Simulation summary

- Ga3 Mg4 Sn1 Sr4 in Pm: PBEsol DOS within ~0.4 eV of EF 0.614 states/eV per atom, energy relative to the composition-weighted average of SrMgSn and SrMgGa in their Pnma forms 5.101 meV atom⁻¹